Compound; Case; Functional; Remark; W 4f7/2 core-level binding energy (CLBE, Fermi-level reference, aligned to one measured peak) [eV]; W 4f7/2 CLS relative to the substrate component [eV]
bare W(110); "surface W atom (bonded to 10 W, and to F of the adsorbate; 0.3 Å above the adsorbate-free surface's top heavy atom) beside reacted hexafluorobutadiene (split into 3 × F (on W) and C4F3 (on W)), coverage 0.88 per nm²"; RPBE ΔSCF on r2SCAN+rVV10 geometries; "its lab check passed, but had no case like this; other products may be lower"; 31.79; 0.40